{"formula": "monoclinic Rb3Pu(AsO4)2", "sg": "#12", "xc": "r2SCAN shifted to the HSE06 gap", "refractive index at long wavelengths": 1.67, "electronic permittivity": 2.77, "refractive index at 589 nm": 1.68, "birefringence at long wavelengths": 0.022, "birefringence at 589 nm": 0.026, "Abbe number": 50}
{"formula": "monoclinic VP2O7", "sg": "#4", "xc": "r2SCAN+U shifted to the HSE06 gap", "refractive index at long wavelengths": 1.82, "electronic permittivity": 3.30, "refractive index at 589 nm": 1.88, "birefringence at long wavelengths": 0.116, "birefringence at 589 nm": 0.138, "Abbe number": 15}